Computed values

revTPSS run on monoclinic Pb4S2SeTe (C2/m) finished: calculated bandgap = 0.5 eV
PBE0 run on triclinic Hf3GeSi4O16 (P1) finished: calculated bandgap = 7.1 eV
DFT-LDA run on Mg3Cd2ZnSe6 (Cm) finished: formation energy per atom = -0.9 eV per atom
PET-OMat-S (machine-learned potential) run on Co2Ni2AlIn3 (I4mm) finished: VRH shear modulus G = 35.61 GPa, isotropic Young's modulus in the Voigt–Reuss–Hill (VRH) scheme = 97.71 GPa, maximum zone-centre vibrational frequency of the computational cell = 255.8 cm-1, excess enthalpy over a mechanical mixture of P4/mmm CoNiIn2 and P4/mmm CoNiAl2 = 46.82 meV/atom, VRH Poisson's ratio = 0.372, longitudinal sound velocity vl (polycrystalline) = 4.501 km/s
HSE06@PBE run on orthorhombic cesium strontium chloride (110) surface (Cmcm), film 4.1 angstroms in thickness finished: calculated bandgap = 5.5 eV
r2SCAN+rVV10 run on tetragonal Ga3As2P (100) surface (I-4m2), film 10.0 angstroms in thickness finished: electron affinity χ = 4.2 eV
PBE+D3 run on InGaAlAs3 (Imm2), neutral As vacancy (next to 2 Al and 2 In), 30-atom cell, from the pure elements (remark: doubtful: it includes the strain energy of another functional's geometry) finished: defect formation energy = 2.8 eV
GGA-PBE run on MoFeAl (I4mm), (100) surface, 5.7 Å film (remark: doubtful) finished: calculated bandgap = 0.0 eV
GGA-PBEsol run on alpha-tin (111) surface (Fd-3m), 11.3 Å thick hydrogen-passivated film (remark: doubtful: the gap is so narrow that the bands may be crossed or inverted) finished: calculated bandgap = 0.1 eV [measured: bulk Sn (α (gray tin), Fd-3m): band gap 0.0 eV (zero-gap)]
GGA-PBE run on Ge4Si (C2/m), neutral Si-on-Ge antisite (site 3 of 4), 30-atom cell, Si-rich finished: defect formation energy = 0.1 eV
DFT-LDA run on Mn3Ir, thin (0001)-oriented layer, approximately 8 Å thick, with Mg on the outermost Mn sites finished: mean nearest-neighbor separation = 2.414 Å, z_max − z_min of the atomic positions = 6.880 Å, shortest interatomic distance between a substituted site and the remainder of the film = 2.621 Å
HSE run on orthorhombic cadmium chloride (001) surface (Pnnm), film 3.9 angstroms in thickness finished: electron affinity χ = 4.1 eV
PET-OMat-S (machine-learned potential) run on triclinic GST (P-1) finished: cell volume per atom = 32 Å³ per atom
HSE06@PBE run on rhombohedral cesium hexafluoroantimonate (11-20) surface (R-3), film 7.6 angstroms in thickness finished: ionization energy = 11.4 eV
GGA-PBEsol run on α-quartz germanium dioxide (0001) surface (P3_121), film 9.5 angstroms in thickness finished: surface energy = 0.7 J m⁻²
GGA-PBEsol run on rhombohedral Cu2InAlO4 (R-3m) finished: calculated minimum direct energy gap = 1.373 eV